Relaxed structures from a DFT study of interstitial Ar at the 90° Shockley partial in Si (Fd-3m)

They can include metastable forms and reference structures, such as a clean host or a free molecule. Learned potentials proposed many of the starting structures, and made any amorphous part.

The defect in the dipole's cell (ArSi576), relaxed in r2SCAN:
577
Lattice="18.8602 -18.9094 0.0129 21.0645 18.9094 -0.0214 0 0 15.3992" pbc="T T T"
Si 19.646 -16.149 0.015
Si 21.833 -15.347 0.018
Si 21.741 -12.99 0.013
Si 17.297 -12.2 0.011
Si 23.925 -12.161 0.013
Si 17.262 -9.835 0.009
Si 23.899 -9.82 0.011
Si 19.487 -9.053 0.011
Si 19.515 -6.693 0.014
Si 26.127 -6.699 0.006
Si 8.259 -5.882 0.005
Si 15.07 -5.892 0.005
Si 21.741 -5.906 0.014
Si 28.341 -5.936 0.029
Si 28.383 -3.593 0.03
Si 15.166 -3.527 0.006
Si 21.843 -3.549 0.017
Si 3.682 -2.756 0.018
Si 17.438 -2.755 0.009
Si 24.073 -2.757 0.01
Si 17.741 -0.406 0.022
Si 1.1 0.399 0.033
Si 19.982 0.396 0.01
Si 20.258 2.746 0.012
Si 7.342 2.791 0.001
Si 13.743 2.895 0.02
Si 22.509 3.539 0.011
Si 15.951 3.607 0.01
Si 36.238 3.553 -0.01
Si 16.014 5.942 0.012
Si 22.618 5.899 0.006
Si 18.225 6.71 0.008
Si 24.861 6.677 0.006
Si 24.892 9.045 0.001
Si 11.642 9.067 -0.001
Si 18.248 9.055 0.009
Si 13.844 9.839 0.034
Si 20.455 9.848 0
Si 27.125 9.835 0.006
Si 20.423 12.203 -0.003
Si 27.101 12.209 -0.003
Si 16.018 12.94 -0.01
Si 22.632 12.994 -0.006
Si 22.539 15.352 -0.009
Si 18.103 16.133 -0.013
Si 30.594 -2.846 0.118
Si 3.361 -0.397 0.082
Si 7.634 0.428 0.07
Si 13.817 12.178 0.071
Si 13.346 0.613 0.267
Si 31.203 -0.596 0.44
Si 29.498 0.685 1.228
Si 11.134 0.617 1.257
Si 33.383 -0.601 1.621
Si 11.718 -3.424 1.805
Si 10.578 2.868 1.762
Si 16.325 -16.146 1.934
Si 18.526 -15.345 1.94
Si 18.424 -12.989 1.934
Si 25.027 -12.958 1.924
Si 13.903 -12.245 1.925
Si 20.631 -12.199 1.935
Si 13.895 -9.855 1.922
Si 20.596 -9.844 1.934
Si 27.188 -9.816 1.912
Si 16.134 -9.059 1.936
Si 29.405 -9.085 1.935
Si 9.431 -9.04 1.934
Si 22.804 -9.045 1.937
Si 29.396 -6.762 1.949
Si 16.165 -6.684 1.941
Si 22.83 -6.696 1.937
Si 9.435 -6.636 1.925
Si 18.411 -5.907 1.94
Si 25.046 -5.915 1.932
Si 11.686 -5.823 1.866
Si 25.134 -3.565 1.934
Si 4.835 -3.534 1.946
Si 18.512 -3.544 1.945
Si 33.742 -2.89 1.919
Si 20.762 -2.753 1.937
Si 14.054 -2.701 1.91
Si 27.608 -0.477 1.926
Si 21.053 -0.403 1.932
Si 23.331 0.38 1.89
Si 37.717 0.403 1.912
Si 23.623 2.732 1.923
Si 4.08 2.761 1.932
Si 16.965 2.756 1.94
Si 30.341 2.81 1.862
Si 32.736 3.411 1.88
Si 19.191 3.545 1.937
Si 25.916 3.487 1.914
Si 6.23 3.609 1.905
Si 12.711 3.731 1.924
Si 32.729 5.819 1.897
Si 19.297 5.9 1.932
Si 25.992 5.866 1.919
Si 12.734 6.038 1.935
Si 28.252 6.635 1.939
Si 14.949 6.74 1.936
Si 21.521 6.695 1.929
Si 8.344 6.771 1.865
Si 28.266 9.033 1.929
Si 14.953 9.067 1.946
Si 21.555 9.055 1.927
Si 17.151 9.85 1.931
Si 23.78 9.845 1.924
Si 17.115 12.193 1.929
Si 23.756 12.209 1.922
Si 19.309 12.987 1.921
Si 25.978 13.01 1.923
Si 19.212 15.337 1.911
Si 21.398 16.142 1.913
Si 21.089 18.502 1.922
Si 31.578 -5.964 2.033
Si 27.362 -2.822 1.97
Si 7.059 -2.706 1.954
Si 14.528 -0.373 2.012
Si 4.489 0.415 2
Si 16.744 0.402 1.965
Si 31.546 -3.622 2.094
Si 6.8 -0.339 2.107
Si 11.234 -0.342 3.463
Ar 31.198 0.525 3.557
Si 34.289 0.314 3.692
Si 9.47 3.685 3.696
Si 15.06 -13.014 3.848
Si 26.087 -9.073 3.845
Si 12.775 -9.033 3.841
Si 12.79 -6.633 3.821
Si 10.658 -2.649 3.753
Si 24.348 -0.412 3.844
Si 36.591 -0.423 3.792
Si 1.11 0.404 3.842
Si 26.597 0.363 3.84
Si 33.972 2.691 3.802
Si 13.684 2.783 3.83
Si 22.523 3.536 3.845
Si 36.199 3.527 3.823
Si 22.629 5.901 3.847
Si 9.451 6.009 3.766
Si 31.611 6.629 3.838
Si 24.877 6.68 3.841
Si 24.911 9.057 3.842
Si 27.149 9.861 3.846
Si 20.413 12.192 3.846
Si 27.146 12.253 3.841
Si 22.62 12.984 3.843
Si 22.52 15.34 3.837
Si 18.11 16.139 3.837
Si 19.649 -16.147 3.864
Si 21.835 -15.343 3.867
Si 21.734 -12.994 3.861
Si 17.285 -12.217 3.856
Si 23.927 -12.197 3.858
Si 10.547 -9.874 3.853
Si 17.259 -9.851 3.856
Si 23.887 -9.855 3.859
Si 19.485 -9.064 3.858
Si 19.517 -6.703 3.858
Si 26.085 -6.747 3.861
Si 28.299 -6.038 3.876
Si 15.051 -5.871 3.863
Si 21.742 -5.908 3.861
Si 8.322 -5.804 3.859
Si 28.301 -3.731 3.913
Si 21.842 -3.551 3.855
Si 34.812 -3.603 3.878
Si 15.123 -3.494 3.871
Si 8.311 -3.39 3.851
Si 3.656 -2.766 3.86
Si 24.071 -2.765 3.855
Si 17.415 -2.744 3.87
Si 3.341 -0.406 3.866
Si 17.717 -0.394 3.926
Si 13.43 0.426 3.903
Si 19.987 0.394 3.879
Si 20.27 2.745 3.858
Si 26.998 2.7 3.878
Si 7.297 2.893 3.856
Si 29.332 3.394 3.939
Si 15.9 3.555 3.86
Si 29.364 5.803 3.888
Si 15.991 5.907 3.861
Si 18.207 6.688 3.854
Si 11.642 6.775 3.855
Si 18.236 9.038 3.851
Si 11.637 9.094 3.864
Si 13.854 9.822 3.873
Si 20.445 9.836 3.851
Si 13.837 12.145 3.904
Si 16.016 12.962 3.862
Si 30.433 -2.874 4.09
Si 7.711 0.603 4.121
Si 9.912 0.609 5.125
Si 29.828 -1.155 5.622
Si 10.447 2.853 5.629
Si 11.708 -3.436 5.737
Si 27.565 -0.656 5.714
Si 37.715 0.394 5.709
Si 8.356 6.745 5.717
Si 21.117 18.509 5.741
Si 16.296 -16.159 5.776
Si 18.505 -15.36 5.785
Si 18.41 -13.003 5.785
Si 25.023 -12.947 5.797
Si 13.937 -12.213 5.776
Si 20.618 -12.215 5.787
Si 20.578 -9.862 5.787
Si 13.912 -9.836 5.765
Si 27.191 -9.834 5.765
Si 9.429 -9.052 5.78
Si 16.147 -9.052 5.779
Si 22.784 -9.076 5.784
Si 29.396 -9.073 5.802
Si 29.395 -6.753 5.818
Si 16.176 -6.684 5.777
Si 22.794 -6.735 5.79
Si 9.432 -6.649 5.78
Si 25.001 -5.978 5.789
Si 18.42 -5.908 5.782
Si 11.679 -5.834 5.76
Si 25.02 -3.653 5.797
Si 4.82 -3.552 5.775
Si 18.526 -3.549 5.782
Si 27.211 -2.949 5.822
Si 20.776 -2.755 5.784
Si 33.698 -2.812 5.795
Si 7.029 -2.709 5.766
Si 14.014 -2.696 5.819
Si 33.416 -0.451 5.757
Si 21.063 -0.406 5.79
Si 4.327 0.409 5.815
Si 16.584 0.407 5.849
Si 23.305 0.397 5.773
Si 16.952 2.749 5.786
Si 23.598 2.747 5.78
Si 4.083 2.772 5.779
Si 19.187 3.537 5.778
Si 25.872 3.521 5.781
Si 32.853 3.494 5.775
Si 6.238 3.629 5.799
Si 12.659 3.586 5.756
Si 12.703 5.93 5.765
Si 19.295 5.896 5.777
Si 25.973 5.888 5.775
Si 32.781 5.87 5.762
Si 14.914 6.7 5.785
Si 21.523 6.685 5.772
Si 28.231 6.653 5.786
Si 14.933 9.041 5.799
Si 21.555 9.046 5.771
Si 28.258 9.043 5.773
Si 17.143 9.817 5.776
Si 23.78 9.832 5.768
Si 17.119 12.158 5.772
Si 23.751 12.197 5.764
Si 19.306 12.983 5.77
Si 25.971 12.994 5.763
Si 19.218 15.339 5.764
Si 21.405 16.144 5.763
Si 31.614 -6.051 5.864
Si 31.588 -3.741 5.907
Si 6.533 -0.374 5.878
Si 14.262 -0.335 5.949
Si 30.619 2.674 5.911
Si 31.282 0.414 6.455
Si 9.816 -0.373 7.308
Si 10.407 -2.682 7.594
Si 26.659 0.336 7.648
Si 34.543 0.355 7.623
Si 9.466 3.675 7.589
Si 9.442 5.997 7.644
Si 19.645 -16.151 7.71
Si 21.832 -15.349 7.715
Si 15.071 -13.002 7.707
Si 21.739 -12.993 7.711
Si 17.292 -12.206 7.712
Si 23.923 -12.166 7.713
Si 10.547 -9.87 7.707
Si 17.258 -9.841 7.71
Si 23.895 -9.826 7.712
Si 12.782 -9.056 7.691
Si 19.482 -9.057 7.712
Si 26.102 -9.048 7.691
Si 12.811 -6.669 7.671
Si 19.509 -6.697 7.715
Si 26.119 -6.711 7.71
Si 28.335 -5.954 7.742
Si 8.258 -5.884 7.703
Si 15.067 -5.898 7.704
Si 21.734 -5.91 7.716
Si 21.827 -3.551 7.723
Si 34.813 -3.645 7.689
Si 8.185 -3.51 7.694
Si 15.164 -3.531 7.704
Si 3.682 -2.755 7.712
Si 17.437 -2.757 7.707
Si 24.054 -2.765 7.722
Si 17.737 -0.407 7.715
Si 24.376 -0.415 7.685
Si 36.752 -0.418 7.667
Si 1.105 0.399 7.721
Si 19.977 0.395 7.698
Si 20.257 2.745 7.707
Si 26.998 2.691 7.682
Si 34.019 2.691 7.704
Si 7.342 2.789 7.7
Si 13.742 2.895 7.717
Si 29.308 3.437 7.747
Si 22.507 3.54 7.706
Si 36.227 3.542 7.697
Si 15.951 3.606 7.707
Si 29.352 5.833 7.71
Si 16.014 5.941 7.709
Si 22.616 5.899 7.702
Si 31.606 6.635 7.687
Si 11.646 6.737 7.687
Si 18.225 6.709 7.702
Si 24.861 6.675 7.703
Si 24.892 9.043 7.698
Si 11.643 9.058 7.698
Si 18.247 9.055 7.703
Si 13.852 9.811 7.737
Si 20.455 9.846 7.696
Si 27.127 9.826 7.7
Si 20.424 12.201 7.693
Si 27.102 12.203 7.692
Si 16.024 12.931 7.694
Si 22.632 12.993 7.69
Si 22.541 15.351 7.687
Si 18.11 16.126 7.688
Si 28.369 -3.616 7.755
Si 30.56 -2.77 7.788
Si 3.364 -0.396 7.774
Si 7.633 0.427 7.768
Si 13.834 12.138 7.779
Si 13.346 0.613 7.963
Si 31.241 -0.589 8.567
Si 11.134 0.616 8.955
Si 33.443 -0.612 9.439
Si 11.718 -3.424 9.503
Si 10.578 2.867 9.461
Si 16.338 -16.147 9.631
Si 18.535 -15.343 9.637
Si 18.427 -12.988 9.633
Si 25.026 -12.961 9.624
Si 13.897 -12.258 9.629
Si 20.633 -12.198 9.634
Si 13.891 -9.865 9.624
Si 20.596 -9.843 9.633
Si 27.186 -9.823 9.613
Si 16.13 -9.065 9.636
Si 29.406 -9.103 9.636
Si 9.429 -9.039 9.632
Si 22.803 -9.046 9.637
Si 29.401 -6.785 9.649
Si 16.161 -6.689 9.641
Si 22.828 -6.696 9.638
Si 9.434 -6.635 9.623
Si 18.406 -5.91 9.641
Si 25.043 -5.917 9.634
Si 11.685 -5.823 9.564
Si 25.127 -3.566 9.639
Si 4.834 -3.53 9.641
Si 18.504 -3.547 9.647
Si 33.751 -2.921 9.636
Si 20.75 -2.755 9.644
Si 14.054 -2.701 9.608
Si 21.015 -0.402 9.635
Si 27.59 -0.446 9.628
Si 23.275 0.392 9.602
Si 37.756 0.406 9.602
Si 23.606 2.74 9.627
Si 4.079 2.76 9.63
Si 16.962 2.757 9.638
Si 32.733 3.376 9.617
Si 19.188 3.545 9.633
Si 25.899 3.495 9.628
Si 6.23 3.606 9.604
Si 12.712 3.728 9.624
Si 32.721 5.795 9.61
Si 19.294 5.9 9.629
Si 25.981 5.871 9.623
Si 12.736 6.035 9.635
Si 28.242 6.639 9.646
Si 14.952 6.731 9.64
Si 21.518 6.696 9.625
Si 8.343 6.765 9.565
Si 28.262 9.037 9.627
Si 21.553 9.056 9.624
Si 17.156 9.84 9.631
Si 23.777 9.846 9.62
Si 17.125 12.182 9.629
Si 23.755 12.211 9.618
Si 19.315 12.982 9.622
Si 25.976 13.015 9.614
Si 19.22 15.332 9.611
Si 21.405 16.14 9.611
Si 21.114 18.501 9.616
Si 31.585 -5.994 9.718
Si 27.345 -2.803 9.676
Si 7.058 -2.705 9.652
Si 14.526 -0.373 9.709
Si 4.489 0.414 9.697
Si 16.743 0.402 9.662
Si 30.373 2.65 9.722
Si 14.958 9.055 9.653
Si 31.549 -3.661 9.754
Si 6.799 -0.338 9.804
Si 29.774 0.353 10.07
Si 11.235 -0.341 11.162
Si 34.381 0.36 11.379
Si 9.469 3.683 11.397
Si 15.075 -13.005 11.548
Si 26.089 -9.071 11.544
Si 12.775 -9.029 11.539
Si 12.79 -6.63 11.52
Si 8.311 -3.386 11.549
Si 10.658 -2.647 11.451
Si 24.288 -0.407 11.544
Si 36.65 -0.415 11.482
Si 1.12 0.405 11.543
Si 26.512 0.363 11.525
Si 34.01 2.712 11.51
Si 13.685 2.783 11.531
Si 22.508 3.543 11.548
Si 36.228 3.54 11.523
Si 22.621 5.906 11.547
Si 9.451 6.007 11.467
Si 31.607 6.641 11.538
Si 24.866 6.689 11.541
Si 24.905 9.066 11.541
Si 27.139 9.885 11.533
Si 20.416 12.191 11.549
Si 27.141 12.269 11.533
Si 22.622 12.983 11.544
Si 22.523 15.34 11.538
Si 18.118 16.137 11.534
Si 19.656 -16.146 11.563
Si 21.839 -15.342 11.567
Si 21.737 -12.992 11.56
Si 17.296 -12.209 11.555
Si 23.929 -12.195 11.558
Si 10.546 -9.865 11.552
Si 23.89 -9.852 11.558
Si 17.264 -9.846 11.556
Si 19.488 -9.06 11.558
Si 19.518 -6.701 11.559
Si 26.09 -6.745 11.558
Si 28.305 -6.042 11.565
Si 15.05 -5.87 11.563
Si 21.741 -5.907 11.561
Si 8.321 -5.799 11.556
Si 28.323 -3.734 11.582
Si 21.839 -3.552 11.56
Si 34.828 -3.632 11.577
Si 15.12 -3.493 11.571
Si 3.658 -2.767 11.56
Si 24.065 -2.761 11.559
Si 17.411 -2.743 11.572
Si 3.348 -0.406 11.567
Si 17.704 -0.393 11.628
Si 13.432 0.426 11.603
Si 19.968 0.398 11.585
Si 20.259 2.748 11.558
Si 26.98 2.698 11.582
Si 7.296 2.892 11.556
Si 15.901 3.553 11.562
Si 29.351 5.84 11.598
Si 15.993 5.904 11.566
Si 18.208 6.685 11.555
Si 11.644 6.77 11.557
Si 18.238 9.034 11.553
Si 11.64 9.088 11.566
Si 13.856 9.819 11.576
Si 20.446 9.835 11.552
Si 13.841 12.143 11.602
Si 16.027 12.941 11.564
Si 30.458 -2.868 11.711
Si 29.317 3.442 11.659
Si 7.709 0.603 11.822
Si 29.888 -0.623 12.234
Si 9.911 0.608 12.824
Si 27.693 -0.608 13.283
Si 10.446 2.852 13.33
Si 11.708 -3.432 13.437
Si 33.493 -0.429 13.35
Si 37.74 0.401 13.411
Si 8.358 6.748 13.417
Si 21.133 18.51 13.446
Si 16.314 -16.152 13.476
Si 18.519 -15.354 13.486
Si 18.419 -12.995 13.484
Si 25.025 -12.944 13.497
Si 13.949 -12.198 13.471
Si 20.626 -12.207 13.487
Si 20.588 -9.852 13.486
Si 13.918 -9.824 13.463
Si 27.195 -9.829 13.464
Si 22.795 -9.061 13.482
Si 29.401 -9.066 13.499
Si 9.427 -9.037 13.476
Si 16.152 -9.044 13.478
Si 16.179 -6.678 13.477
Si 22.813 -6.715 13.487
Si 29.399 -6.745 13.508
Si 9.433 -6.639 13.478
Si 31.606 -6.006 13.539
Si 18.422 -5.905 13.483
Si 25.024 -5.945 13.482
Si 11.68 -5.828 13.458
Si 25.079 -3.609 13.488
Si 4.819 -3.55 13.477
Si 18.526 -3.547 13.483
Si 27.286 -2.893 13.482
Si 20.775 -2.753 13.487
Si 33.712 -2.799 13.468
Si 7.029 -2.709 13.467
Si 14.013 -2.694 13.52
Si 21.047 -0.402 13.495
Si 4.326 0.408 13.52
Si 23.28 0.402 13.479
Si 16.951 2.748 13.49
Si 30.647 2.702 13.544
Si 4.083 2.772 13.481
Si 23.585 2.751 13.478
Si 19.185 3.539 13.483
Si 25.855 3.529 13.478
Si 32.87 3.527 13.456
Si 6.238 3.63 13.5
Si 12.659 3.585 13.458
Si 12.703 5.93 13.468
Si 19.294 5.897 13.481
Si 25.966 5.9 13.473
Si 32.793 5.898 13.455
Si 14.913 6.703 13.489
Si 21.521 6.687 13.477
Si 28.205 6.723 13.462
Si 14.932 9.045 13.504
Si 21.555 9.047 13.475
Si 28.244 9.09 13.46
Si 17.145 9.811 13.48
Si 23.779 9.835 13.471
Si 17.123 12.15 13.477
Si 23.751 12.199 13.466
Si 19.307 12.984 13.472
Si 25.971 12.997 13.465
Si 19.218 15.341 13.465
Si 21.407 16.144 13.465
Si 31.584 -3.686 13.575
Si 6.532 -0.374 13.582
Si 16.583 0.407 13.556
Si 14.262 -0.333 13.651
Si 31.324 0.396 13.716
Si 9.817 -0.372 15.009
Si 10.408 -2.681 15.295
Si 24.419 -0.417 15.344
Si 26.747 0.328 15.287
Si 34.541 0.383 15.264
Si 29.288 3.561 15.327
Si 9.466 3.677 15.289
Si 9.443 6 15.344
Si 15.077 -12.991 15.403
Si 10.554 -9.847 15.403
Si 12.789 -9.041 15.389
Si 26.106 -9.038 15.389
Si 12.816 -6.659 15.37
Si 34.804 -3.635 15.377
Si 8.185 -3.509 15.395
Si 36.745 -0.409 15.355
Si 27.02 2.702 15.357
Si 34.028 2.718 15.38
Si 29.347 5.927 15.353
Si 11.646 6.744 15.387
Si 31.616 6.669 15.374
